Simulation summary

organosilicate glass (SiCOH) with two methyl groups to three Si (modelled as Si27C18O45H54), reaction Si-CH3 + H2O → Si-OH + CH4 of one molecule with one Si-CH3 bond, at one 1.83 Å bond picked as typical, with the attacked Si bonded to 3 O and 1 C, and the leaving C to 3 H and 1 Si at angles of 108°, 111° and 113° to the bond; transition-state theory on r2SCAN+rVV10 (remark: not checked against measurements; the glass is a bond-switching model; no tunnelling or back reaction); log10 prefactor (s⁻¹, incl. ZPE term, 25 °C): 13.7; base-10 logarithm of the unimolecular rate constant in s⁻¹ for reaction of the pre-reactive complex at 400 °C: -4.4; lg r at 400 °C (reaction frequency r per bond in s⁻¹, gas uptake equilibrated at 1 bar): -8.2; log10 prefactor (s⁻¹, incl. ZPE term, 400 °C): 12.6; base-10 logarithm of the unimolecular rate constant in s⁻¹ for reaction of the pre-reactive complex at 900 °C: 2.4; lg r at 900 °C (reaction frequency r per bond in s⁻¹, gas uptake equilibrated at 1 bar): -2.4